First-principles data

| compound | space group | theory | remark | formation energy per atom [eV/atom] |
|---|---|---|---|---|
| Nb2S8WZr | P3m1, No. 156 | LDA | doubtful: it includes the strain energy of another functional's geometry | -1.37 |
| CuNi3 | Pmm2, No. 25 | HSE06 | doubtful: it includes the strain energy of another functional's geometry | 0.02 |
| Ir5Zn3 | Cmmm | MACE-MPA-0 (machine-learned potential) | - | -0.02 |
| Al5CuTi4 | P4/mmm, No. 123 | PBEsol | - | -0.38 |